{"compound": "surface-hydroxylated m-HfO2(-111) (2.3 OH_t and 2.3 OH_br per nm²)", "system": "surface O atom (bonded to 3 Hf, and to Ti of the adsorbate; 1.2 Å below the adsorbate-free surface's top heavy atom) beside intact adsorbed Ti(OiPr)4, surface concentration Γ = 0.57 nm⁻²", "method": "r2SCAN+rVV10", "O-Hf bond length (min) [Å]": 2.19, "longest O–Hf bond [Å]": 2.27, "d(O–Ti_ads) [Å]": 2.13}